Simulation summary

## gaseous MnBr(CO)3, name: bromotricarbonylmanganese
PBE0-D3(BJ)//ωB97X-D3(BJ) results
remark: not checked against measurements; the double hybrid and the other functionals disagree
ionization energy without geometry relaxation: 9.14 eV